compound & symmetry & system & theory & remark & substitution energy [eV] \\
\hline
Z phase (NbCrN) & - & substitutional Mn on the Cr site (Mn(Cr)), 1 out of 8 & MACE-MPA-0 (machine-learned potential) & - & 0.2 \\
Ba2ZrTiO6 & Fm-3m & Ni substituting for Ti, 1 in 4 & DFT (PBEsol) & - & 8.3 \\
HfZrAs3Se & No. 35 & substitutional P on the As site (P(As)) (5-fold site), at a (110) biaxial strain of +3% (ordered structure's axes), site fraction 1/12 & DFT (PBE) & doubtful: it includes the strain energy of another functional's geometry & -0.1 \\
ordered Ge0.5Si0.5C & No. 115 & substitutional Ga on the Ge site (Ga(Ge)), 1 out of 8 & DFT (PBEsol) & doubtful: it includes the strain energy of another functional's geometry & 1.2 \\
h-TiAl2 & - & substitutional Nb on the Ti site (Nb(Ti)), 1 out of 12 & r2SCAN+SOC & doubtful: it includes the strain energy of another functional's geometry & 0.1 \\
Ba2CaMoO6 & I4/m & La substituting for Ba, 1 in 6 & DFT (r2SCAN) & - & -0.6 \\
MgCdZn6O8 & Cm & P substituting for O (site 2 of 6), 1 in 16 & DFT (r2SCAN) & - & 4.7 \\
WMo2TaN4 & P-6m2 & Sn substituting for Mo, 1 in 8 & optB88-vdW & doubtful: it includes the strain energy of another functional's geometry & 4.1 \\
Nb2SC MAX phase & No. 194 & substitutional P on the C site (P(C)), 1 out of 8 & MACE-MPA-0 (machine-learned potential) & - & 0.2 \\
ordered MgSn0.5Si0.5N2 & No. 82 & substitutional Al on the Sn site (Al(Sn)), 1 out of 4 & DFT (PBEsol) & doubtful: it includes the strain energy of another functional's geometry & -1.2 \\
InAl2P3 & No. 8 & substitutional Sn on the In site (Sn(In)), 1 out of 6 & DFT (PBE) & doubtful & 1.1 \\
Pt2Si3 & No. 194 & substitutional Fe on the Pt site (Fe(Pt)), 1 out of 12 & DFT (r2SCAN) & - & 0.9 \\
SnGeS3Se & P1 & Cl substituting for S (site 1 of 3), 1 in 18 & DFT (r2SCAN) & - & 0.2 \\
AlB2-type YB2 & P6/mmm & Zr substituting for Y, 1 in 8 & WC & doubtful: it includes the strain energy of another functional's geometry & -1.0 \\
RbSn2AsBr2 & P-6m2 & Te substituting for Br, 1 in 8 & r2SCAN+rVV10 & doubtful & 1.4 \\
ordered GaTe0.75S0.25 & No. 1 & substitutional Zn on the Ga site (Zn(Ga)) (site 4 of 4), 1 out of 16 & rVV10 & - & 0.4 \\
ordered Ga1.5Al0.5NP & No. 156 & substitutional C on the N site (C(N)) (next to 3 Al and 1 Ga), 1 out of 8 & DFT (PBEsol) & - & 1.9 \\
ordered MoS1.25Se0.75 & No. 156 & substitutional Ta on the Mo site (Ta(Mo)) (site 3 of 4), 1 out of 12 & DFT-LDA & doubtful: it includes the strain energy of another functional's geometry & -0.6 \\
In2GaN3 & No. 156 & substitutional Sn on the In site (Sn(In)) (site 4 of 4), 1 out of 12 & DFT (PBE) & doubtful: it includes the strain energy of another functional's geometry & 0.5 \\
α-quartz germanium(IV) oxide & - & substitutional In on the Ge site (In(Ge)), 1 out of 9 & PET-OMat-S+D3(BJ) (machine-learned potential) & - & 2.9 \\
D019 Ti3Ga & No. 194 & substitutional Al on the Ga site (Al(Ga)), 1 out of 6 & DFT (r2SCAN) & - & 0.2 \\
ZrSnS4 & No. 164 & substitutional Cl on the S site (Cl(S)) (site 2 of 4), 1 out of 24 & SevenNet-l3i5+D3(BJ) (machine-learned potential) & - & -0.6 \\
PtNiAl2 & No. 139 & substitutional Au on the Pt site (Au(Pt)), 1 out of 8 & MACE-MPA-0 (machine-learned potential) & - & 1.5 \\
ordered GaSe0.5S0.5 & No. 187 & substitutional Br on the Se site (Br(Se)), 1 out of 8 & PBE+D3(BJ) & - & 0.8 \\
AuSn2 & Pbca & Ga substituting for Sn (site 1 of 2), 1 in 16 & DFT (PBE) & doubtful: it includes the strain energy of another functional's geometry & 0.1 \\
A15 Nb3Al & Pm-3n & W substituting for Nb, 1 in 24 & PET-OMat-S (machine-learned potential) & - & 0.2 \\
NiCuZn2 & Pmmm & Pd substituting for Ni, under -2.4% of biaxial strain in the (010) plane ({001} on the underlying tetragonal axes), 1 in 8 & DFT (PBE) & - & -0.4 \\
ordered Mg0.4Zn0.6O & No. 12 & substitutional Cl on the O site (Cl(O)) (site 1 of 3), 1 out of 15 & SevenNet-0+D3(BJ) (machine-learned potential) & - & 3.7 \\
C15 MgZn2 & - & substitutional Ag on the Zn site (Ag(Zn)), 1 out of 16 & DFT (PBEsol) & doubtful: it includes the strain energy of another functional's geometry & -0.2 \\
Si3Se2O4 & No. 5 & substitutional Ge on the Si site (Ge(Si)) (4-fold site), 1 out of 9 & DFT (PBE) & - & 1.8 \\
BaAlGe & No. 187 & substitutional Sn on the Al site (Sn(Al)), at a (0001) biaxial strain of +2.25% (ordered structure's axes), site fraction 1/8 & WC & doubtful: it includes the strain energy of another functional's geometry & -0.2 \\
ordered Hf0.5Zr0.5SiO4 & No. 82 & substitutional Ga on the Si site (Ga(Si)) (site 1 of 2), 1 out of 4 & MACE-MPA-0 (machine-learned potential) & - & 4.3 \\